| Crystal | Case | Theory | Remark | Lowest formation energy plus long-range migration barrier (charge +2) [eV] |
|---|---|---|---|---|
| an O vacancy in amorphous InGaZnO4 of low density (4.75 g/cm³) | 168-atom sample no. 4, Fermi level at the conduction band minimum, against ½O2 | HSE06 (relaxed in HSE06) | a learned potential made the glass; not checked against measurements; corrected for the glass's own relaxation | 4.26 |